{"compound": "organosilicate glass (SiCOH) with one methyl group to each Si (modelled as Si22C22O33H66)", "system": "reaction Si-O + HF → Si-F + H-O of one molecule with one Si-O bond, at one 1.62 Å bond picked as typical, with the attacked Si bonded to 3 O and 1 C, and the leaving O to 2 Si at an angle of 150° to the bond", "method": "PBE0-D3(BJ) on r2SCAN+rVV10 geometries", "remark": "not checked against measurements; the glass is a bond-switching model", "reactant complex energy with respect to the isolated molecule and the empty glass [eV]": -0.44}
{"compound": "titanium nitride", "space_group": "Fm3̄m", "system": "(211) slab, 15.5 Å slab, relaxed in the 1×1 cell, cut between atomic planes 0.86 Å apart, with Ti and N outermost on both sides, for the N atom 0.68 Å below the outermost atom", "method": "r²SCAN", "remark": "r2SCAN probably overstates the clean faces' magnetism", "vertical shift from the bulk lattice site (positive towards the vacuum) [Å]": 0.00, "lateral displacement relative to the bulk-terminated position [Å]": 0.05, "Bader charge [e]": -1.73, "minimum N-Ti distance [Å]": 1.989, "magnetic moment on the atom [μ_B]": 0.02}
{"compound": "AlMe2Cl adsorbed on a free monolayer of WSe2", "system": "coverage 0.66 per nm², intact", "method": "HSE06-D3//r2SCAN+rVV10", "remark": "not checked against measurements", "E_ads (vs. ½ [AlMe2Cl]2) [eV]": -0.19}
{"compound": "the gas-phase dissociation OF → O + F", "method": "PBE0-D3(BJ)//ωB97X-D3(BJ)", "remark": "not checked against measurements", "bond dissociation energy at 0 K [eV]": 2.27}
{"compound": "reaction Co(tmeda)Cl* → Co(tmeda)* + Cl* on Al/Co-terminated CoAl(110)", "system": "tmeda: tetramethylethylenediamine", "method": "r2SCAN+rVV10//rev-vdW-DF2", "remark": "this method puts whole depositions too far uphill; the energy of spin polarization is rev-vdW-DF2's; the slab's lower magnetic state isn't used", "surface reaction energy ΔE, each adsorbate in its own cell [eV]": -0.68}
{"compound": "HCOOH* → CHOH* + O* on Co(0001)", "method": "optB88-vdW//rev-vdW-DF2", "remark": "not checked against measurements", "surface reaction energy ΔE, each adsorbate in its own cell [eV]": -0.09}
{"compound": "monoclinic hafnium oxide", "system": "carbon in an interstitial position, net spin 0 μB at charge +2 and 1 μB at charge +1", "method": "HSE06 + one-dimensional multiphonon theory", "remark": "the host also self-traps holes; depends on where the coupling is taken; such values missed their lab check badly, and real capture can be far faster", "direct nonradiative multiphonon hole capture cross section at T = 300 K, initial charge state +1 [cm²]": 9.1e-23, "direct nonradiative multiphonon hole capture cross section at T = 450 K, initial charge state +1 [cm²]": 2.5e-21, "C_p (300 K, direct multiphonon capture, defect charge q = +1 before capture) [cm³/s]": 6e-16, "activation energy of the hole capture cross section near 300 K for charge state +1 [eV]": 0.20}
{"compound": "bare Ru(0001) surface", "system": "C atom (in C10H9Ru; bonded to H, 2 C and Ru, and to Ru of the surface; one of 2 alike) of the adsorbed product of the step RuCp2 → C10H9Ru* + H* (RuCp2 dissociates at a C-H bond of a ring), coverage 0.99 per nm²", "method": "RPBE ΔSCF on r2SCAN+rVV10 geometries", "remark": "its lab check passed, but had no case like this; the product may have lower forms", "carbon 1s electron binding energy below the Fermi level after calibration against a single experimental peak [eV]": 284.51}
{"compound": "an adlayer of CH3 on Si-terminated IrSi(011) (axes b < a < c)", "system": "1.57 nm² cell", "method": "r2SCAN+rVV10//rev-vdW-DF2", "remark": "not checked against measurements", "average chemisorption or physisorption energy per adsorbate at 0.6 per nm², negative if bound [eV]": -2.71, "average chemisorption or physisorption energy per adsorbate at 2.5 per nm², negative if bound [eV]": -2.71, "average chemisorption or physisorption energy per adsorbate at 5.1 per nm², negative if bound [eV]": -2.64, "average chemisorption or physisorption energy per adsorbate at 6.4 per nm², negative if bound [eV]": -2.47, "average chemisorption or physisorption energy per adsorbate at 7.6 per nm², negative if bound [eV]": -2.34, "average chemisorption or physisorption energy per adsorbate at 8.9 per nm², negative if bound [eV]": -2.21}
{"compound": "a-InGaZnO₄ (cooling rate 270 K/ps)", "system": "H atom (neighbours Ga at 1.71 Å (which has 4 O), In at 1.97 Å (5 O); nearest O at 2.42 and 2.52 Å) at an O vacancy holding one H (charge +1; as H on metal; the missing O was bonded to 2 In and 2 Ga; nearest metals Ga at 1.8 Å, In at 2.1 Å, Ga at 2.3 Å, In at 2.5 Å and In at 3.6 Å)", "method": "r²SCAN", "remark": "such values missed their lab check, which had only other elements; a learned potential made the glass", "²H quadrupolar coupling constant (C_Q) [MHz]": 0.074, "EFG tensor asymmetry": 0.05}
{"compound": "the reaction CH3CCH* + O* → CH3CC* + OH* on Mo(321)", "method": "harmonic transition-state theory on optB88-vdW//rev-vdW-DF2", "remark": "the same calculation in rev-vdW-DF2 missed its lab check on barriers", "log10 of the forward reaction rate per site in s⁻¹ at unit coverages and 200 °C": -1.8, "log10 of the forward reaction rate per site in s⁻¹ at unit coverages and 300 °C": 0.8, "log10 of the forward reaction rate per site in s⁻¹ at unit coverages and 400 °C": 2.6, "base-10 logarithm of the per-site reverse rate constant in s⁻¹ at 300 °C and unit coverages": 4.5}
{"compound": "gas-phase dissociative ionization e⁻ + Hguan → (CH3)2NC(NH)NCH(CH3)2 + iPr⁺ + 2 e⁻", "system": "parent molecule: N,N'-diisopropyl-N'',N''-dimethylguanidine", "method": "PBE0-D3(BJ)//ωB97X-D3(BJ)", "reaction threshold energy from thermochemistry at 0 K [eV]": 10.51}
{"compound": "scission of surface-bound CH₃N(CH₃)CHC(CH₃)(O)O into surface-bound CH₃N(CH)CH₃ and CH₃C(O)O on Cu(111)", "method": "harmonic transition-state theory on optB88-vdW//rev-vdW-DF2", "remark": "the same calculation in rev-vdW-DF2 missed its lab check on barriers", "lg(k_fwd/s⁻¹) at 200 °C": 8.1, "lg(k_fwd/s⁻¹) at 300 °C": 9.0, "lg(k_fwd/s⁻¹) at 400 °C": 9.6, "base-10 logarithm of the per-site reverse rate constant in s⁻¹ at 300 °C and unit coverages": 1.8}
{"compound": "titanium disilicide", "space_group": "Fddd", "system": "nitrogen in an interstitial position, most stable site, N next to 2 Si and 1 Ti", "method": "r²SCAN", "Bader charge on N [e]": -2.16, "N Bader volume [Å³]": 11.5}
{"compound": "freestanding Hf₀.₅Zr₀.₅O₂ membrane with (011) faces and 8 cation layers, derived from the polar oIII polymorph (Pca2_1)", "system": "polar axis c, Hf and Zr in alternate planes, 1×2 cell, with 3 × (OH⁻ added on the positive face and H⁺ added on the negative face) per 75 Å² cell", "method": "r2SCAN+rVV10", "remark": "not checked against measurements; it may have no barrier to the lower form; only metastable", "mean distance from OH to its 2 neighboring cations at the surface with positive polarization charge [Å]": 2.25, "mean Bader charge on OH bonded to 2 cations at the positive polar face [e]": -0.72}
{"compound": "interstitial H atom near the interface of a Si₃N₄ layer on Si(001)", "system": "0.2 Å into the Si from interface 2, bonded to 1 N at charge +1, bonded to 1 Si at charge -1", "method": "TASK", "remark": "one site in one model; includes a wider rearrangement of the stack; its depth differs with its charge; the same calculation in HSE06 missed its lab check", "U_eff = E(q+1) + E(q−1) − 2E(q) at q = 0 [eV]": -3.23}
{"compound": "removal of one chlorine atom from an isolated IrFCl₂ molecule to leave IrFCl", "method": "PBE0-D3(BJ)//ωB97X-D3(BJ)", "remark": "not checked against measurements", "bond dissociation energy at 0 K [eV]": 2.62}
{"compound": "α-cristobalite SiO₂(101) slab terminated by 2.4 Me3SiO and 2.4 OH groups per nm² of surface", "system": "C atom (in C3H6O; bonded to 3 H and C; one of 2 alike) of reacted acetone (turned into C4H9O (with CH3 from the slab, on Si)), coverage 0.61 per nm²", "method": "r2SCAN ΔSCF on r2SCAN+rVV10 geometries", "remark": "not checked against measurements; one of several forms of this termination; other products may be lower", "core-level C 1s binding-energy shift (relative to C bonded to 3 H and C in gaseous acetone) [eV]": -1.95, "initial-state part of the C 1s shift (relative to C bonded to 3 H and C in gaseous acetone) [eV]": -0.83, "final-state (screening) part of the C 1s shift (relative to C bonded to 3 H and C in gaseous acetone) [eV]": -1.12}
{"compound": "Al substituting for Co at the coincidence interface of Si-terminated CoSi2(111) with Ta-terminated WC-type TaN(0001)", "system": "one solute atom per 0.86 nm², matched at 7:12 surface cells, rotated by 10.9°, TaN strained by -2.2% and -2.2%", "method": "RPBE", "remark": "the same calculation in r2SCAN missed its lab check; an idealized interface, with no sites tried inside the TaN; the conductor would break within itself first", "Rice-Wang change in work of separation per solute atom, solute on the TaN fracture surface (negative if embrittling) [eV]": 0.20}
{"compound": "N vacancy near the SiO₂/polar-GaN interfaces", "system": "1.3 Å into the GaN from interface 1, the Ga face, (0001), of GaN against SiO2, at a site bonded to 4 Ga", "method": "HISS", "remark": "one site in one model; the defect moves or rebonds away from this site; includes a wider rearrangement of the stack; the same calculation in HSE06 missed its lab check", "(+1/0) charge transition level above the VBM of GaN [eV]": 3.21, "(0/-1) charge transition level above the VBM of GaN [eV]": 3.55}
{"compound": "LaPd₂In", "space_group": "P6₃/mmc", "system": "r2SCAN structure", "method": "HSE", "⟨v_F⟩ [×10⁵ m/s]": 7.47}
{"compound": "the gas-phase reaction Ti(NMe2)3(OMe) → Ti(NMe2)2(OMe) + NMe2", "method": "a collision-limit estimate on PBE0-D3(BJ)", "remark": "not checked against measurements", "maximum possible log10 k∞ at 200 °C, k∞ in s⁻¹": -13.8, "maximum possible log10 k∞ at 300 °C, k∞ in s⁻¹": -7.9, "maximum possible log10 k∞ at 400 °C, k∞ in s⁻¹": -3.7}
{"compound": "non-crystalline In–Ga–Zn oxide with [In]:[Ga]:[Zn] = 2:1:2", "system": "O atom (bonded to 1 In and 3 Zn; 3.32 Å from the defect) at an O vacancy (charge 0; the missing O was bonded to 1 In and 2 Ga; nearest metals Ga at 1.6 Å, Ga at 1.6 Å, In at 2.7 Å, Ga at 3.2 Å and Zn at 3.3 Å)", "method": "r²SCAN", "remark": "not checked against measurements; a learned potential made the glass; with the core hole its sign may differ", "initial-state O 1s core-level shift (CLS) from the mean O binding energy in the defect-free film [eV]": -0.15, "O 1s binding energy shift in the initial-state approximation, relative to the same atom without the defect [eV]": 0.07}
{"compound": "amorphous Si2N2O with 1.7 NH2, 3.4 OH and 3.4 NH per nm²", "system": "reaction N-H* + SiH3Cl → N-SiH3* + HCl, 1.18 nm² cell, gas at 10 Pa", "method": "transition-state theory on HSE06-D3(BJ)//r2SCAN+rVV10", "remark": "r2SCAN+rVV10 missed its lab check on sticking probabilities; its edge-sharing tetrahedra may be unusually reactive; one patch of a glass that a learned potential made; the saddle may be that of another motion; the slab has a lower form", "log10 of the surface reaction rate constant relative to the adsorbed state, k in s⁻¹, T = 250 °C": 5.3}
{"compound": "B adsorbed on free-standing single-layer 2H-MoS₂", "method": "rev-vdW-DF2", "remark": "the same atoms are lower as another defect; such values missed their lab check", "E(1+/0) - E_VBM [eV]": 0.92, "E_CBM - E(1+/0) [eV]": 0.80, "(+1/0) charge transition level relative to the vacuum level [eV]": -5.24, "E(0/1-) - E_VBM [eV]": 1.84, "E_CBM - E(0/1-) [eV]": -0.11, "(0/-1) charge transition level relative to the vacuum level [eV]": -4.32}
{"compound": "defect complex of an oxygen vacancy and an added nitrogen atom near the a-Al₂O₃/a-InGaZnO₄ heterointerface", "system": "5.1 Å into the amorphous Al2O3 from interface 2", "method": "HSE", "remark": "one site in one model", "total spin moment in charge state 0 [μ_B]": 1, "nearest-neighbor distance of the N atom, to Al, charge state 0 [Å]": 1.793, "atomic charge of N in the intrinsic atomic orbital basis, charge state 0 [e]": -0.78, "largest local magnetic moment by Hirshfeld analysis, on N, charge state 0 [μ_B]": 0.72}
{"compound": "amorphous-phase Rh₃₅Al₆₅", "system": "melt-quenched", "method": "GGA-PBEsol", "remark": "a learned potential made the glass", "min. Rh–Rh NN distance [Å]": 2.69, "shortest Rh–Al nearest-neighbor distance [Å]": 2.33, "min. Al–Al NN distance [Å]": 2.50}
{"compound": "the reaction SiBr2I* → SiBr2* + I* on Si-terminated NbSi2(10-12)", "method": "r2SCAN+rVV10//rev-vdW-DF2", "remark": "the same calculation in rev-vdW-DF2 missed its lab check", "barrier height from the adsorbed reactant to the transition state [eV]": 0.06}
{"compound": "MoF₆ on mono-Cl-terminated Ge(100)-(2×1), both dimer atoms carrying one Cl each", "system": "coverage 0.78 per nm², intact", "method": "r2SCAN+rVV10", "remark": "not checked against measurements; the gap nearly closes, so it's sensitive to the cell and method", "E_ads (negative for stable adsorption) [eV]": -0.31}
{"compound": "BuPO3H2 adsorbed on bare RuO2(110)", "system": "coverage 0.85 per nm², reacted: split into C4H10PO3 (on Ru) and H (on O), 1 O-H bond opened", "method": "vdW-DF2", "remark": "the same calculation in r2SCAN+rVV10 missed its lab check; other products may be lower", "ΔE_ads, reactive, from the gas phase (exothermic < 0) [eV]": -3.15}
{"compound": "bare W(110) surface", "system": "Ru atom (in C8H8O2Ru; bonded to 6 C, and to 2 W of the surface) of reacted tricarbonyl(1,3-cyclohexadiene)ruthenium (split into C8H8O2Ru (on W) and CO (on W)), coverage 0.88 per nm²", "method": "r2SCAN on r2SCAN+rVV10 geometries", "remark": "other products may be lower", "ground-state partial charge on Ru from Bader analysis [e]": 0.35, "QTAIM charge of Ru in the presence of the core hole, including the hole's charge [e]": 0.00, "increase in the adsorbate's Bader electron population with the core hole (an overestimate of the charge transfer)": 1.01}
{"compound": "InGaZnO4 (R3m) with Ti on 25% of the Zn sites (3.1×10²¹ cm⁻³)", "system": "crystal with Ga and Zn in separate layers, periodic array of neutral dopants, at the undoped r2SCAN lattice, no spin-orbit coupling", "method": "TASK on r2SCAN geometries", "remark": "not checked against measurements; dopant states pin the Fermi level, so the carrier count is an estimate", "Fermi level position above the conduction band edge of the undoped host in the rigid-band approximation (RBA) at the same electron count [eV]": 1.620, "density of states at E_F with the host bands unperturbed and E_F shifted to give the same electron concentration [per eV per cm³]": 2.6e+21}